First-principles data

compound  system  theory  remark  result
hydroxylated SiO2(101) in the α-cristobalite phase with 4.9 single (Q³) silanol sites per nm²  reaction O-H* + HfCp(NMe2)3 → O-Hf(NMe2)3* + CpH (with further changes of bonds; HfCp(NMe2)3 = (cyclopentadienyl)tris(dimethylamido)hafnium), surface cell area 1.63 nm²  HSE06-D3(BJ)//r²SCAN+rVV10  not checked against measurements; other bonds change too  net reaction energy with reactants and products at infinite separation -2.11 eV
bare Ru(0001)  HfCl4 adsorbed on a full inhibitor layer of p-toluidine (bound by toluidine → C7H8N* + ½ H2; 1.9 per nm²), 1.57 nm² cell  transition-state theory on r²SCAN+rVV10  not checked against measurements; with estimated vibrations  activation energy for molecular desorption from the Arrhenius equation at 250 °C 1.07 eV; log10(A_des / s⁻¹) for molecular desorption at 250 °C 17.6; log10(k_des/s⁻¹) for molecular desorption at 150 °C 4.8; log10(k_des/s⁻¹) for molecular desorption at 250 °C 7.3; log10(k_des/s⁻¹) for molecular desorption at 350 °C 8.9
amorphous HfO2 surface bearing 6.7 OH groups per nm²  reaction [C4H7O2]* + HfCl4 → Cl* + [C4H7O2]HfCl3* at a full inhibitor layer of butanoic acid (bound by nPrCOOH + OH* → C4H7O2* + H2O; 5.0 per nm²), surface cell area 1.19 nm², p = 10 Pa  transition-state theory on rev-vdW-DF2//r²SCAN+rVV10  not checked against measurements; a higher saddle may lie on the way; an unconfirmed saddle; in the adsorbed product the ligand only bridges to the surface; one patch of a glass that a learned potential made; the product can fall back, so it assumes a further step that takes 1 s; with estimated vibrations  log10 of the site-normalized net reaction rate in s⁻¹ at 150 °C, with competing channels neglected -15.7; log10 of the site-normalized net reaction rate in s⁻¹ at 250 °C, with competing channels neglected -15.3; log10 of the site-normalized net reaction rate in s⁻¹ at 350 °C, with competing channels neglected -15.0
amorphous RuO2 film on Ru(0001) bearing 3.8 OH/nm² (model of the native oxide on Ru)  trichloro(cyclopentadienyl)hafnium adsorbed, surface cell area 1.57 nm²  RPBE//r²SCAN+rVV10  not checked against measurements; a structure isn't fully relaxed; includes a change of the surface's moments; its electronic state is in doubt; one patch of a glass that a learned potential made  adsorption energy of the intact molecule, negative when bound 0.32 eV
clean (110) facet of Mo  reaction Mo(CO)6 → Mo(CO)5* + CO* at a full inhibitor layer of C6H6 (bound by C6H6 → C6H5* + ½ H2; 2.6 per nm²), surface cell area 1.54 nm², p = 10 Pa  transition-state theory on optB88-vdW//r²SCAN+rVV10  not checked against measurements; from a constrained structure, not a true saddle; the inhibitors move aside, over an unknown barrier; the rate leaves out the wait in a deeper state, so may be far too fast; the top is only an upper limit; the top may be a constrained point on the way into the layer; with estimated vibrations  log10 k_fwd (k_fwd in s⁻¹, adsorbed reactant) at 250 °C 4.1
bare W(110)  reaction C8H18O3P* → C8H18O2P* + O* at a full inhibitor layer of octylphosphonic acid (bound by OctPO3H2 → PC8H18O3* + ½ H2; 5.4 per nm²), 1.48 nm² cell  r²SCAN+rVV10  this method missed its lab check on layers' densities and losses; the products may lie far above their lowest places  reaction energy before product desorption -0.28 eV
TiN(111) with a full monolayer of O at the next-layer N lattice sites and 1/3 ML H bonded to O  reaction Ru(PhEt)(Et-chd) → Ru(PhEt)* + Et-chd (with further changes of bonds; Ru(PhEt)(Et-chd) = (1-ethyl-1,4-cyclohexadiene)(ethylbenzene)ruthenium), surface cell area 0.93 nm²  r²SCAN+rVV10  this method missed its lab check on barriers; crowded by its periodic images; from a constrained structure, not a true saddle  E_a from the adsorbed state 1.30 eV
amorphous MoO3 with 4.1 OH per nm² (a model of molybdenum's native oxide)  reaction MoCl5 → MoCl4* + Cl* at a full inhibitor layer of (dimethylamino)trimethylsilane (bound by SiMe3(NMe2) + H* → SiC3H9* + C2H7N; 2.7 per nm²), less one molecule per cell,, 1.46 nm² cell, gas at 10 Pa  transition-state theory on r²SCAN+rVV10  not checked against measurements; a structure isn't fully relaxed; a surface atom is drawn up, over an unknown barrier; from a constrained structure, not a true saddle; one patch of a glass that a learned potential made; the product can fall back, so it assumes a further step that takes 1 s; with estimated vibrations  log10 of the site-normalized net reaction rate in s⁻¹ at 250 °C, with competing channels neglected -7.2; log10 of the site-normalized net reaction rate in s⁻¹ at 400 °C, with competing channels neglected -8.6; log10 of the site-normalized net reaction rate in s⁻¹ at 550 °C, with competing channels neglected -9.5
monoclinic ZrO2(-111), hydroxylated (4.5 bridging OH per nm²)  tetrakis(dimethylamido)zirconium adsorbed on a full inhibitor layer of acetic acid (bound by AcOH + OH* → C2H3O2* + H2O; 4.5 per nm²), surface cell area 1.33 nm²  r²SCAN+rVV10  -  shortest distance from the molecule's H to the surface's Zr 2.74 Å; height of the precursor Zr atom above the topmost heavy atom of the undisturbed layer 2.3 Å; Q_Bader(adsorbate) 0.03 e
clean NiSi(010) (Pnma setting, b the shortest axis)  reaction HfCp(NMe2)3 → Hf(C5H5)(NMe2)2* + NMe2* (with further changes of bonds; HfCp(NMe2)3 = (cyclopentadienyl)tris(dimethylamido)hafnium), surface cell area 1.13 nm², p = 10 Pa  transition-state theory on r²SCAN+rVV10  this method missed its lab check on sticking probabilities; crowded by its periodic images; the slab has a lower form  log₁₀ of the Arrhenius prefactor for the surface reaction starting from the adsorbed state, in s⁻¹, at 250 °C 11.3; log10 k_fwd (k_fwd in s⁻¹, adsorbed reactant) at 250 °C 9.6
amorphous Al2O3 surface bearing 7.2 OH groups per nm²  MoO2Cl2 adsorbed on a full inhibitor layer of (dimethylamino)dimethyl(octyl)silane (bound by SiMe2(nOct)(NMe2) + H* → SiC10H23* + C2H7N; 2.7 per nm²), less one molecule per cell,, surface cell area 1.11 nm², p = 10 Pa  transition-state theory on rev-vdW-DF2//r²SCAN+rVV10  not checked against measurements; it binds more strongly between the inhibitors; one patch of a glass that a learned potential made; rates may be too high at low temperature; the slab has a lower form; with estimated vibrations  log10 θ_mol,eq (fractional, non-reactive) at 400 °C -10.0
amorphous Ta2O5 (4.7 OH nm⁻²) after the ligand exchange O-H* + RuCpEt(CO)2 → O-Ru(C5H5)(CO)2* + C2H6  reaction Ru(C5H5)(CO)2* + H2 → RuH(C5H5)(CO)2* + H* (with that H on an atom that held the fragment, and then RuC7H6O2 leaves to the gas), surface cell area 1.27 nm², p = 10 Pa  transition-state theory on HSE06-D3(BJ)//r²SCAN+rVV10  not checked against measurements; one patch of a glass that a learned potential made; the slab has a lower form  activation energy for reaction out of the adsorbed state from the Arrhenius equation at 250 °C 1.30 eV; log10 k_fwd (k_fwd in s⁻¹, adsorbed reactant) at 250 °C -0.9; common logarithm of the rate coefficient for the reverse process (per second) at 250 °C -3.2; Arrhenius desorption energy E_des of the gaseous product, T = 250 °C 1.10 eV; log10 of the first-order rate constant for desorption of the gaseous product in s⁻¹ at 250 °C 8.1; log10 of the probability of reaction per gas-surface collision at 250 °C -13.9